Computed values

At the r2SCAN meta-GGA level, neutral Bi on the Ca site (BiCa) in SrCaAgBi (F4̄3m) (32-atom supercell) shows a mean outward shift of the defect site's first shell of neighbours of 0.047 Å and a largest shift of a host atom of 0.132 Å.
According to r2SCAN meta-GGA, a neutral missing In atom (VIn) (11-fold site) in CaMnIn₅ (P4/mmm) (28-atom supercell) has a mean outward shift of the defect site's first shell of neighbours of -0.046 Å and a largest shift of a host atom of 0.110 Å.
According to r2SCAN+rVV10, a neutral Te vacancy (site 5 of 5) in WMo3Se3Te5 (P1) (24-atom cell) has a mean outward shift of the defect site's first shell of neighbours of -0.067 Å and a largest shift of a host atom of 0.113 Å.
At the r2SCAN meta-GGA level, a neutral I-on-Mg antisite in Li2MgI4 (Cmmm) (42-atom cell) shows a mean outward shift of the defect site's first shell of neighbours of 0.360 Å and a largest shift of a host atom of 0.369 Å.
According to r2SCAN meta-GGA, a neutral missing Ta atom (VTa) (site 3 of 3) in Ta₅WC₆ (C2/m) (36-atom supercell) has a mean outward shift of the defect site's first shell of neighbours of 0.018 Å and a largest shift of a host atom of 0.131 Å.
At the r2SCAN meta-GGA level, a neutral missing vanadium atom (Va_V) (next to 1 Co and 13 V) in V₈Co (I4/mmm) (27-atom supercell) (remark: doubtful: a label or description may not fit the structure that was computed) shows a mean outward shift of the defect site's first shell of neighbours of -0.033 Å.
At the r2SCAN meta-GGA level, neutral Pt on the Mg site (PtMg) in MgSc₃Pt₂ (Pmc2₁) (24-atom supercell) shows a mean outward shift of the defect site's first shell of neighbours of -0.025 Å and a largest shift of a host atom of 0.461 Å.
At the r2SCAN meta-GGA level, a neutral Se-on-In antisite in Ta2InSe2S2 (Cm) (35-atom cell) shows a mean outward shift of the defect site's first shell of neighbours of -0.137 Å and a largest shift of a host atom of 0.834 Å.